DFT results

| Formula | Symmetry | Theory | Remark | Heat of formation [eV atom⁻¹] |
|---|---|---|---|---|
| Zn5MgO6 | Cm, monoclinic | LDA | doubtful: it includes the strain energy of another functional's geometry | -1.91 |
| YAg2P2 | I4/mmm | PBEsol | - | -0.51 |
| Hf3ZrSe6Te2 | Pm | PBE+D3(BJ) | - | -1.20 |
| MoTiHf2Si4 | Pm, monoclinic | SevenNet-l3i5 (machine-learned potential) | - | -0.70 |
| TiCo2RuSi4 | R-3m, rhombohedral | PBE | - | -0.49 |
| La2Ba3S6 | I4/mmm, tetragonal | PBEsol | - | -1.96 |
| Co3Fe | Pmmm, orthorhombic | SCAN | doubtful: it includes the strain energy of another functional's geometry | -0.05 |
| GaZn4CdOs2 | R-3m, rhombohedral | PBEsol | doubtful: it includes the strain energy of another functional's geometry | 0.33 |